| formula | symmetry | functional | result |
|---|---|---|---|
| Hf₄TiZn | P4/mmm, no. 123 | DFT (r2SCAN) | Hf 5d orbital occupancy per atom 3.2; centroid of the occupied Hf 5d PDOS (E_F = 0) -1.57 eV; Ti 3d orbital occupancy per atom 2.8; centroid of the occupied Ti 3d PDOS (E_F = 0) -1.09 eV; Zn 3d orbital occupancy per atom 9.9; centroid of the occupied Zn 3d PDOS (E_F = 0) -7.37 eV |
| Ba2InZrO6 | P4/mmm | DFT (r2SCAN) | Ba 5p orbital occupancy per atom 5.9; centroid of the occupied Ba 5p PDOS (E_F = 0) -10.49 eV; In 5s orbital occupancy per atom 0.5; centroid of the occupied In 5s PDOS (E_F = 0) -4.92 eV; In 5p orbital occupancy per atom 0.7; centroid of the occupied In 5p PDOS (E_F = 0) -2.91 eV |
| C₁₄H₁₀BrNO₂ | Cc, no. 9 | r2SCAN+rVV10 | C 2p orbital occupancy per atom 2.7; centre of gravity of the occupied C 2p states with respect to the top of the valence band -5.07 eV; H 1s orbital occupancy per atom 0.7; centre of gravity of the occupied H 1s states with respect to the top of the valence band -5.96 eV; O 2p orbital occupancy per atom 4.5; centre of gravity of the occupied O 2p states with respect to the top of the valence band -4.21 eV |
| S₅TiU₂ | Pnma, no. 62 | DFT (r2SCAN) | U 6d orbital occupancy per atom 2.1; U 5f orbital occupancy per atom 3.1; centroid of the occupied U 5f PDOS (E_F = 0) -0.67 eV; Ti 3d orbital occupancy per atom 2.6; centroid of the occupied Ti 3d PDOS (E_F = 0) -3.33 eV; S 3p orbital occupancy per atom 4.5 |
| KHgI3 | Pna21 | r2SCAN+rVV10 | K 3p orbital occupancy per atom 6.0; centre of gravity of the occupied K 3p states with respect to the top of the valence band -12.89 eV; Hg 5d orbital occupancy per atom 10; centre of gravity of the occupied Hg 5d states with respect to the top of the valence band -6.10 eV; I 5p orbital occupancy per atom 5.5; centre of gravity of the occupied I 5p states with respect to the top of the valence band -1.25 eV |
| In₃La₃Rh₂ | C2/m, no. 12 | DFT (r2SCAN) | La 5d orbital occupancy per atom 2.1; centroid of the occupied La 5d PDOS (E_F = 0) -2.26 eV; La 4f orbital occupancy per atom 0.2; centroid of the occupied La 4f PDOS (E_F = 0) -1.80 eV; Rh 4d orbital occupancy per atom 8.3; centroid of the occupied Rh 4d PDOS (E_F = 0) -2.68 eV |
| Ag₃Bi₂SnTe₆ | C2/m, no. 12 | r2SCAN+rVV10 | Ag 4d orbital occupancy per atom 9.9; centroid of the occupied Ag 4d PDOS (E_F = 0) -4.29 eV; Bi 6s orbital occupancy per atom 2.0; centroid of the occupied Bi 6s PDOS (E_F = 0) -11.05 eV; Bi 6p orbital occupancy per atom 2.6; Sn 5s orbital occupancy per atom 1.8 |
| Ca₃I₂O₆Se₂ | C2/c, no. 15 | DFT (r2SCAN) | Se 4p orbital occupancy per atom 2.1; centre of gravity of the occupied Se 4p states with respect to the top of the valence band -5.48 eV; I 5p orbital occupancy per atom 5.7; centre of gravity of the occupied I 5p states with respect to the top of the valence band -1.12 eV; O 2p orbital occupancy per atom 5.0; centre of gravity of the occupied O 2p states with respect to the top of the valence band -3.32 eV |